beta-trisilicon tetranitride, defect pair of Mg at the Si position and O at the N position (MgSi–ON), charge -1, Cs symmetry, atom: the defect's O, with 2 Si and 1 Mg as neighbours by PBEsol at r2SCAN's lattice => highest local vibrational mode (LVM) frequency with only this atom allowed to move 779 cm-1
molybdenite (molybdenum(IV) sulfide) (P63/mmc, no. 194), P at the Mo position (PMo) by r2SCAN+rVV10 with HSE06 band edges (remark: this method missed its lab check on levels) => ZPL position for electron capture by a center of charge 0 1.06 eV, Franck–Condon shift for electron capture at charge 0 0.05 eV, 300 K emission peak width (FWHM) for capture of a CBM electron by the 0 charge state 0.12 eV
4H-carborundum (P63mc, no. 186), defect pair of As at the Si position and the C vacancy (AsSi–VC), on the hexagonal site of C and the hexagonal site of Si, net spin 1 μB at charge +2 and 0 μB at charge +1 by DD-r2SCAN => E(+2/+1) - E_VBM 1.05 eV, E_CBM - E(+2/+1) 2.45 eV
amorphous multicomponent oxide with In, Ga and Zn cations in a mole ratio of 2:1:2, O atom (bonded to 2 In and 1 Zn; 2.94 Å from the defect) at interstitial H (charge -1; as H on metal; nearest metals Zn at 1.7 Å, In at 1.8 Å, In at 2.4 Å, In at 3.1 Å and Zn at 3.6 Å) by r2SCAN meta-GGA (remark: not checked against measurements; a learned potential made the glass; usually not the lowest form at this charge; without the cell's charged background, about 0.2 eV higher per unit of positive charge; with the core hole its sign may differ) => initial-state ΔBE(O 1s) vs. the O mean in the defect-free film -0.68 eV, O 1s binding energy shift without final-state effects, relative to the same atom in the absence of the defect -0.30 eV
amorphous indium-gallium oxide (3:1 In:Ga), In atom (with a share of the trapped electrons; neighbours O at 2.08, 2.11, 2.29 and 2.32 Å; nearest metal In at 2.84 Å; 2.73 Å from the defect) at interstitial H (charge -1; as a hydroxyl; nearest metals In at 2.6 Å, In at 2.6 Å, In at 2.7 Å, Ga at 2.8 Å and Ga at 2.9 Å) by r2SCAN meta-GGA (remark: such values missed their lab check, which had only other elements; a learned potential made the glass; it may ionize in a larger cell; metals trap two of the electrons, and in HSE06 such forms are almost never as stable as charge +1) => ¹¹⁵In C_Q 282 MHz, quadrupole asymmetry parameter η 0.70
the reaction SiCl2N(CH3)2* → SiClN(CH3)2* + Cl* on Co/Si-terminated CoSi(100) by rev-vdW-DF2 => breaking Si-Cl bond distance at the TS 2.72 Å, absolute value of the transition-state imaginary frequency, frozen slab 75 cm-1, Bader charge on the adsorbate in the transition state (net) -0.30 e, ZPE difference between transition state and initial state -0.02 eV
H interstitial at SiO2/polar GaN interfaces, 3.9 Å into the amorphous SiO2 from interface 2, the N face, (000-1), of GaN against SiO2, bonded to 1 O at charge +1, bonded to 1 Ga at charge -1 by HSE06 hybrid DFT (remark: one site in one model) => net spin moment, q = -1 0.00 μ_B, shortest bond length of the H atom, to Ga, charge state -1 1.542 Å, IAO charge of the H atom, charge state -1 -0.17 e
symmetric Σ7 (321)[-111] tilt grain boundary in NiAl (CsCl structure) decorated with Si on Al sites, 1.09 solute atoms per nm² by RPBE (remark: not checked against measurements) => segregation energy at the most favorable site relative to the corresponding bulk NiAl site, negative if segregating -0.48 eV
gas-phase dissociative ionization e⁻ + SiH2(py) → SiH2 + pyridine⁺ + 2 e⁻, py: pyridine by ωB97M-V//ωB97X-D3(BJ) (remark: not checked against measurements) => reaction threshold energy from thermochemistry at 0 K 10.36 eV
the reaction Mo(acac)* + H* → Mo* + Hacac* on Mo(321), Hacac: acetylacetone (enol), acac: acetylacetonate by optB88-vdW//rev-vdW-DF2 (remark: the same calculation in rev-vdW-DF2 missed its lab check; a much lower path may exist; only an estimate, as no saddle converged) => energy barrier measured from the isolated adsorbed reactants 2.47 eV
AlHI adsorbed on Al-terminated Al3Ta(110) by rev-vdW-DF2 (remark: this method missed its lab check) => formation energy with respect to solid Al and gas-phase HI -1.68 eV
monoclinic HfO2, space group P21/c, doped with zinc (9.38% of cation sites) and containing 4.69% compensating oxygen vacancies, stress-free, one quasi-random Hf29Zn3O61 cell by DFT (PBEsol) (remark: not checked against measurements) => calculated E_g (counting any defect levels) 3.51 eV
α-quartz SiO2(0001) with 9.7 geminal silanols per nm², ordered monolayer of the silanetriol C12H28O3Si (O-H* + R-Si(OH)3 → O-Si(OH)2R* + H2O, R = dodecyl), 4.87 molecules per nm², 1 per cell by rev-vdW-DF2 (remark: this kind of calculation missed its lab check; such changes were mostly too negative; the silanes aren't cross-linked; includes a rearrangement of the surface) => ΔΦ (vacuum level shift, no band bending) -1.52 eV
bare amorphous Al2O3, inhibitor layer of (dimethylamino)trimethylsilane (bound by SiMe3(NMe2) → SiC4H12N* + CH3*), 1.11 nm² cell by r2SCAN+rVV10 (remark: this method missed its lab check on layers' densities and losses; one more molecule would fit; one patch of a glass that a learned potential made) => areal density at saturation (limit: no sites left, or further molecules bound more than 0.9 eV less strongly than the first) 0.9 molecules per nm²
gaseous RuCl2Br2, name: dibromodichlororuthenium by ωB97X-D3(BJ) => Hirshfeld charge q(Ru) 0.45 e, Hirshfeld partial charge on each chlorine atom -0.13 e, Hirshfeld partial charge on each bromine atom -0.09 e
gas-phase reaction InF3(SMe2) → InF3 + Me2S by PBE0-D3(BJ) (remark: this method missed its lab check) => bond dissociation enthalpy at 298 K 125.5 kJ mol⁻¹, ΔS(298 K, 1 bar) for the reaction 139 J/(mol K)
an isolated pair of neutral K and Cd atoms, lowest electronic state found by scalar-relativistic r2SCAN => energy separation of the two lowest-lying electronic configurations found at an internuclear distance of 0.35 Å 0.24 eV, energy separation of the two lowest-lying electronic configurations found at an internuclear distance of 0.45 Å 0.03 eV, energy separation of the two lowest-lying electronic configurations found at an internuclear distance of 0.6 Å 0.20 eV, energy separation of the two lowest-lying electronic configurations found at an internuclear distance of 1.4 Å 0.87 eV, energy separation of the two lowest-lying electronic configurations found at an internuclear distance of 1.5 Å 0.71 eV, energy separation of the two lowest-lying electronic configurations found at an internuclear distance of 1.6 Å 0.57 eV
neutral Te atom interacting with a neutral Re atom in vacuum, lowest electronic state found, classical scattering by the repulsive part of the potential, by centre-of-mass energy by scalar-relativistic Hartree-Fock (remark: not checked against measurements) => momentum-transfer cross section at 100 eV 5.95 Å², momentum-transfer cross section at 300 eV 3.79 Å², momentum-transfer cross section at 1000 eV 2.15 Å², momentum-transfer cross section at 3000 eV 1.21 Å²
gas-phase dissociative ionization e⁻ + Ge(OEt)4 → Ge(OEt)3 + OEt⁺ (rearranged) + 2 e⁻ by ωB97M-V//ωB97X-D3(BJ) (remark: not checked against measurements) => reaction threshold energy from thermochemistry at 0 K 10.14 eV
O2 adsorbed on the Rh(111) surface with 1.9 preadsorbed acetylacetonate ligands per nm², 1.57 nm² cell, acac: acetylacetonate by rev-vdW-DF2 => q_Bader(ads) -0.79 e, work-function difference between the surface with and without the adsorbate 0.12 eV, wavenumber of the stiffest harmonic adsorbate mode 672 cm-1
reaction Si3H8* + Cl* → SiH3SiH2SiH2* + HCl* on Si-terminated C54-TiSi2(111) by harmonic transition-state theory on optB88-vdW//rev-vdW-DF2 (remark: the same calculation in rev-vdW-DF2 missed its lab check on barriers) => log10 of the site-normalized forward rate constant in s⁻¹ at unit coverages, 200 °C 0.9, log10 of the site-normalized forward rate constant in s⁻¹ at unit coverages, 300 °C 3.1, log10 of the site-normalized forward rate constant in s⁻¹ at unit coverages, 400 °C 4.6, log10 of the reverse rate constant in s⁻¹ at 300 °C, per site at unit coverages 8.2
gas-phase reaction [ZnH2]2 → 2 ZnH2 by a collision-limit estimate on ωB97M-V//PBE0-D3(BJ) (remark: not checked against measurements) => log10 of the upper limit to the high-pressure-limit rate constant (s⁻¹) at 200 °C 10.5, log10 of the upper limit to the high-pressure-limit rate constant (s⁻¹) at 300 °C 11.3, log10 of the upper limit to the high-pressure-limit rate constant (s⁻¹) at 400 °C 11.9
hydroxylated monoclinic HfO2(-111), with 2.3 terminal OH and 2.3 bridging OH per nm², surface O atom (bonded to Hf, and to Hf of the adsorbate; 0.1 Å above the adsorbate-free surface's top heavy atom) beside the adsorbed product of the step O-H* + O-Hf(MeCp)2(OMe)* → (O)2Hf(MeCp)2* + MeOH (earlier: Hf(MeCp)2Me(OMe) binds at O-H and loses Me as CH4), coverage 0.76 per nm² by r2SCAN on r2SCAN+rVV10 geometries (remark: the product may have lower forms) => initial-state Bader charge of O (no core hole) -1.22 e, final-state Bader charge of O, including the core-hole charge -0.75 e
Si(110)/SiO2/HfO2 stack, O atom (bonded to 2 Si at 1.62 Å with an angle of 126°; 2.5 Å from the defect's centre; 2.5 Å into the amorphous SiO2 from the Si/SiO2 interface at the channel's upper face) at an O vacancy (charge 0; 2.5 Å into the amorphous SiO2 from the Si/SiO2 interface at the channel's upper face) in a stack by HSE06 ΔSCF (remark: atoms' shifts narrowly missed their lab check; one small model of the interface) => O 1s chemical shift relative to the same atom in the absence of the defect -0.33 eV